First-principles data

Compound & Space group & Functional & ωp [eV] & ⟨v_F²⟩^(1/2) [×10⁶ m/s] & Logarithmic average phonon frequency ω_log [meV] & Root-mean-square phonon energy ħω_2 weighted by electron–phonon coupling [meV] & Eliashberg function moment 2∫ω α²F(ω) dω [meV²] & Energy below which phonons contribute 50% of the EPC constant λ [meV] \\
\hline
La10Sn4O3 & I4/mmm & DFT (r2SCAN) & 3.2 & 0.36 & 11 & 15 & 160 & 10 \\
Mo2BC & Cmcm & DFT (r2SCAN) & 4.9 & 0.51 & 15 & 28 & 770 & 14 \\